Compound	Symmetry	Method	Elastic stiffness coefficient c44 [GPa]	νH	vL (polycrystal) [km/s]	Aggregate shear-wave velocity VS [km/s]	Debye temperature derived from elastic moduli [K]
NiZrSi	P6_3mc	PET-OMat-S (machine-learned potential)	110.5	0.248	6.503	3.764	500.5
AlSiO3	P-31m	SevenNet-0 (machine-learned potential)	35.26	0.287	8.742	4.775	706.2
BiPbAu	F-43m	PBEsol+SOC	5.44	0.423	2.550	0.932	104.0
AuBa2P	Fm-3m	SOGGA11	14.24	0.224	2.865	1.709	178.7